{"formula": "4H-silicon carbide", "case": "vanadium dopant on a Si site adjacent to interstitial C, 4H polytype, charge +1, spin 1, on the quasi-cubic site of Si, about C3v symmetry, nucleus: Si with 4 C at 1.85 to 1.90 Å, 3.21 Å from the atom with the most spin, mean of 6 alike", "xc": "r2SCAN on HSE06 geometries", "remark": "the ground state is unsure; the isotropic part lacks core polarization", "²⁹Si isotropic hf coupling (Axx + Ayy + Azz)/3 [MHz]": -7.57, "anisotropic part b of the silicon-29 hyperfine interaction (where A∥ = a + 2b) [MHz]": -0.42}
{"formula": "silicon (Si)", "case": "substitutional Ga atom adjacent to Cr in an interstitial position, charge +1, spin 2, about Cs symmetry, nucleus: Si with 4 Si at 2.33 to 2.42 Å and 1 Cr at 2.52 Å, 2.52 Å from the atom with the most spin, mean of 2 alike", "xc": "DD-PBE0 on HSE06 geometries", "remark": "the isotropic part lacks core polarization", "²⁹Si isotropic hf coupling (Axx + Ayy + Azz)/3 [MHz]": 7.24, "anisotropic part b of the silicon-29 hyperfine interaction (where A∥ = a + 2b) [MHz]": 1.11}